First-principles data

| crystal | symmetry | case | functional | remark | net moment [μB per atom] |
|---|---|---|---|---|---|
| trigonal RaMnTeO₆ | P312 | pressurized to 4 GPa | DFT-PBEsol | - | 0.33 |
| Ruddlesden–Popper Sr₄V₃O₁₀ | - | - | DFT (r2SCAN) | not the ground state | 0.18 |
| CoV2Si2 | P4/mbm | - | DFT (r2SCAN) | - | 0.35 |
| FePd5 | R32 | - | OFR2 | - | 0.82 |
| monoclinic IrCo₅ | C2/m | - | DFT (r2SCAN) | - | 1.67 |
| ZrFeZn5 | P4/mmm | - | DFT (LDA) | - | 0.29 |
| tetragonal OsPt₄Ni₃ | I4/mmm | - | WC | - | 0.24 |
| monoclinic TiTa₂VS₈ | P2/m | - | HSE03 | - | 0.12 |
| cubic CsCoO₂ | Fd-3m | - | hybrid DFT (HSE06) | - | 1.00 |
| CrVO4-type PVO₄ | - | 90° spiral magnetic order | hybrid DFT (HSE06) | - | 0.00 |
| triclinic Co₂Rh₄Ni₅ | P-1 | - | DFT (LDA) | - | 0.61 |
| cubic KFeO₃ | Pm-3m | - | LAK | - | 0.90 |
| rhombohedral TmAgTe₂ | R-3m | - | hybrid DFT (HSE06) | - | 0.41 |
| hexagonal Mn₄CdGaC₂ | P-6m2 | - | BEEF-vdW | - | 1.06 |
| hexagonal Co₇Ir | P-6m2 | - | vdW-DF-cx | - | 1.35 |
| SrLaVO4 | I4mm | - | BLYP | - | 0.28 |